Calculated properties

Within scalar-relativistic ωB97M-V, a single gas-phase pair of neutral Br and Lu atoms (lowest electronic state found, relative to the separated-atom limit) (remark: not checked against measurements) is found to have a potential energy of interaction with the atoms 1.4 Å apart of 37.08 eV, a potential energy of interaction with the atoms 1.5 Å apart of 23.58 eV, a potential energy of interaction with the atoms 1.6 Å apart of 14.32 eV, a potential energy of interaction with the atoms 1.8 Å apart of 3.410 eV, a potential energy of interaction with the atoms 2 Å apart of -1.805 eV and a potential energy of interaction with the atoms 2.2 Å apart of -4.122 eV.
the reaction Ta(N(CH3)2)2(NH2)* → Ta(N(CH3)2)2(NH)* + H* on N-terminated ε-TaN(10-11) was studied in harmonic transition-state theory on RPBE//rev-vdW-DF2, where its log10 of the forward rate constant in s⁻¹ at 200 °C equals 3.5, its log10 of the forward rate constant in s⁻¹ at 300 °C equals 5.1, its log10 of the forward rate constant in s⁻¹ at 400 °C equals 6.3 and its log10(k_rev/s⁻¹) at 300 °C, per site at unit coverages equals -8.6.
SiI2 adsorbed on Si-terminated ZrSi2(021) (axes c < a < b) was studied in optB88-vdW//rev-vdW-DF2 (remark: the same calculation in rev-vdW-DF2 missed its lab check), where its adsorption energy E_ads (negative = bound) equals -2.45 eV and its formation energy w.r.t. HI(g) + SiH4(g) + H2(g) equals -2.57 eV.
Within r2SCAN+rVV10//rev-vdW-DF2, the reaction Hf(N(CH3)2)2* → Hf(CH3NCH2)(N(CH3)2)* + H* on Si-terminated HfSi(210) (axes b < c < a) (remark: this method puts whole depositions too far uphill) is found to have a ΔE_rxn (species adsorbed separately) of 0.03 eV.
CH3C(O)O* + O* -> CH2C(O)O* + OH* on Co (0001) was studied in RPBE//rev-vdW-DF2, where its E_a relative to separately adsorbed reactants equals 1.68 eV.
Within RPBE ΔSCF on r2SCAN+rVV10 geometries, a surface Al atom (bonded to 6 Ru and 2 Al, and to F of the adsorbate; level with the adsorbate-free surface's top heavy atom; one of 2 alike) beside reacted F2 (split into 2 × F (on Al and Ru)) on clean (110) surface of RuAl (adsorption density 1.00 nm⁻²) (remark: its lab check passed, but had no case like this; other products may be lower) is found to have an Al 2p3/2 core-level shift with respect to the substrate line of 0.67 eV.
Within HSE06 ΔSCF on r2SCAN+rVV10 geometries, a C atom (bonded to 2 O, and to O of the surface) of intact adsorbed CO2 on pristine α-Al2O3(0001) (adsorption density 0.73 nm⁻²) (remark: less sure, as electrons probably drifted into a level that the hole pulls down) is found to have a C 1s core-level binding energy (CLBE, from the surface's pre-adsorption vacuum level, aligned to one measured peak) of 296.14 eV.
Within rev-vdW-DF2//r2SCAN+rVV10, atomic N adsorbed on bare anatase TiO2(101) (0.86/nm² coverage) (remark: not checked against measurements) is found to have an adsorption energy (negative if bound) of -2.01 eV and an adsorption energy using one-half the total energy of free N2 as the zero of 3.14 eV.
Within LC-ωPBE + transition-state theory with a kT/h prefactor, a gallium dangling bond back-bonded to three nitrogen atoms near the interface of Si3N4 on polar GaN faces (0.6 Å into the GaN from interface 1, the Ga face, (0001), of GaN against Si3N4, total charge 0, reaction: Ga• + H2 → Ga-H + H) (remark: one path at one site in one model; a route with other bond changes is lower; the released atom ends up bonded, not free; an end point may not be fully relaxed; more than one step, with one saddle converged; not checked against measurements) is found to have a log10 of the ZPE-corrected reverse rate constant in s⁻¹ at 125 °C of 10.7 and a log10 of the ZPE-corrected reverse rate constant in s⁻¹ at 400 °C of 11.8.
Within RPBE//r2SCAN+rVV10, the reaction N-H* + Sn(NMe2)4 → N-Sn(NMe2)3* + HNMe2 (first ligand exchange) on α-cristobalite SiO2(101) at a coverage of 4.9 NH2 nm⁻² (A = 1.63 nm² per surface cell) (remark: not checked against measurements; the surface is metastable, as it has a lower form) is found to have an E_ads before reaction (negative = bound) of 0.40 eV, a reaction energy from separated reactants to separated products of 0.33 eV, a reaction energy at the most stable site found, from separated reactants to separated products of 0.17 eV, a ΔE_rxn from the separated reactants to the adsorbed products, prior to desorption of 1.32 eV and an E_des (product) of -0.99 eV.
Within ωB97X-D3(BJ), gaseous Fe(CO)3(OH2)⁻ (doublet, in loosely held pieces, anion of: aquatricarbonyliron) (remark: a ground state's spin is unsure) is found to have a zero-point energy of 1.280 eV.
A hydroxyl's H at interstitial H (charge -1; with two electrons trapped on metals) in non-crystalline In-Ga oxide of metal composition In:Ga = 1:1 was studied in DFT (r2SCAN) (remark: such values missed their lab check, which had only other elements; a learned potential made the glass; some sites may ionize in a larger cell; some sites aren't minima in HSE06; most sites include a lasting rearrangement of the glass; most sites are probably less stable than at charge +1), where its absolute ²H quadrupole coupling constant C_Q, averaged over 16 sites equals 0.227 MHz, its lowest absolute value of C_Q(²H) across 16 sites equals 0.159 MHz, its maximum magnitude of the ²H quadrupolar coupling constant C_Q over 16 sites equals 0.285 MHz, its ²H C_Q magnitude std. dev. (1σ, 16 sites) equals 0.038 MHz, its arithmetic mean of the ²H C_Q magnitudes at the 3 sites where the O carrying the H is bound to 2 In and 1 Ga equals 0.217 MHz and its size of the quadrupole coupling C_Q of ²H (mean over the 4 sites where its O is bonded to 3 In) equals 0.258 MHz.
Within RPBE-D3//r2SCAN+rVV10, SiBr4 adsorbed on OH-terminated amorphous HfO2 (6.7 OH nm⁻²) (adsorbed without dissociation, 0.84/nm²) (remark: not checked against measurements; one small patch, and a learned potential made the glass; at best metastable, as a reacted form is lower in r2SCAN+rVV10) is found to have an adsorption energy (negative if bound) of -1.06 eV.
O-site vacancy in 1:2 In:Zn amorphous oxide (cation atomic ratio) (realization no. 4 of the 156-atom cell, electron chemical potential at the CBM, atomic reference ½O2) was studied in HISS (remark: a learned potential made the glass; not checked against measurements), where its formation energy of the most stable site plus percolation barrier for migration, charge +2 equals 3.39 eV.
Within DFT (r2SCAN), a F_i center in NiSi (space group Pnma, no. 62) (in equilibrium with HF and H2 at 1 bar each, compound phases excluded) (remark: not checked against measurements) is found to have a log₁₀ solubility of F (F/host atomic ratio) at 100 °C of -49.4, a log₁₀ solubility of F (F/host atomic ratio) at 400 °C of -29.3 and a log₁₀ solubility of F (F/host atomic ratio) at 800 °C of -19.9.
Within DFT (LDA), SrTiO3 (perovskite, 4 f.u. cell, 1 La in place of Sr, 1 Al in place of Ti) (lowest-energy arrangement identified, (001) epitaxial film, biaxial misfit strain +2%, P1, a_pc ≤ b_pc) (remark: the same calculation in PBEsol on the r2SCAN+rVV10 structure missed its lab check; for one orientation of the dopants; its symmetry isn't settled) is found to have a high-frequency dielectric constant along a of 5.73, an ε_∞ along b of 5.65 and an electronic (ion-clamped) permittivity along c of 5.71.
Within CCSD(T)//ωB97X-D3(BJ), gaseous SiOBr2 (name: dibromooxosilicon) (remark: not checked against measurements) is found to have an electron affinity at the fixed neutral geometry of 0.56 eV, an adiabatic electron affinity (AEA) of 1.96 eV and a vertical detachment energy of the anion of 3.09 eV.
Within rev-vdW-DF2, CH2NC(ads) → CH2(ads) + CN(ads) on NiSi2(111) with Si termination is found to have a N-C bond length in the transition state (breaking bond) of 2.18 Å, a magnitude of the imaginary frequency at the transition state in the rigid-slab approximation of 326 cm-1, a q_ads(TS), net Bader charge of -1.39 e and a ZPE correction to E_a,fwd of -0.10 eV.
A C atom (in C6H18HfN3; bonded to 3 H and N; C-N 1.47 Å) of the adsorbed product of the step O-H* + Hf(NMe2)4 → O-Hf(NMe2)3* + HNMe2 on a-InGaZnO4 functionalized with OH at 6.9 groups/nm² (adsorption density 0.86 nm⁻²) was studied in HSE06 ΔSCF on r2SCAN+rVV10 geometries (remark: not checked against measurements; one small patch, and a learned potential made the glass; the surface is metastable, as it has a lower form; the product may have lower forms), where its C 1s core-electron binding energy shift (ΔCEBE) relative to C coordinated by 3 H and one N in the free TDMAH molecule equals -0.14 eV.
Within hybrid DFT (HSE06), a Li_Al center in CuAu-ordered Ga0.5Al0.5As (space group P-4m2, no. 115) (ordered alloy) (remark: may be too deep) is found to have a (0/-) defect level above the top of the valence band of 0.15 eV, a (0/-) defect level below the bottom of the conduction band of 1.69 eV, a (-/2-) defect level above the top of the valence band of 0.50 eV and a (-/2-) defect level below the bottom of the conduction band of 1.35 eV.
Pca2₁ HfO2 with 3.12% Ca on cation sites, compensated by vacancies on 1.56% of O sites (epitaxially strained to the (001) plane of the polar phase at +2% biaxial strain, in its own lowest-energy orientation, single Hf31CaO63 SQS) was studied in r2SCAN+rVV10, where its volume per cation site equals 33.95 Å^3 and its average in-plane normal stress, (σ_1 + σ_2)/2, tension positive equals 5.8 GPa.
polar orthorhombic (Pca21) Hf0.5Zr0.5O2 with La on 6.25% of the cation sites, compensating vacancies on 1.56% of the O sites and uncompensated vacancies on 1.56% of the O sites (stress-free, one quasi-random Hf15Zr15La2O62 cell) was studied in DFT (r2SCAN) (remark: not checked against measurements), where its bulk modulus (Voigt–Reuss–Hill average) equals 194 GPa and its G_H equals 99 GPa.
the gas-phase dissociative electron attachment e⁻ + SiH2(nBu) → SiH2⁻ + nBu was studied in ωB97M-V//ωB97X-D3(BJ) (remark: not checked against measurements), where its thermochemical onset at 0 K equals 1.52 eV.
One Xe atom in Si27C18O45H54 model of porous organosilicate glass (SiCOH) with two methyls for every three silicon atoms (at the bottleneck of one simulation cell, centered 2.52 Å from the nearest atom of the unperturbed glass, shortest guest–host contact Xe···H 3.04 Å) was studied in transition-state theory on r2SCAN+rVV10 (remark: not checked against measurements; the glass is a bond-switching model; the top is approximate, as no saddle converged; uncertain by an order of magnitude or more; a real film may be far more permeable), where its log10 of that cell's dilute-gas permeability in mol/(m s Pa) at 25 °C equals -12.1, its log10 of that cell's dilute-gas permeability in mol/(m s Pa) at 200 °C equals -12.7 and its log10 of that cell's dilute-gas permeability in mol/(m s Pa) at 400 °C equals -13.0.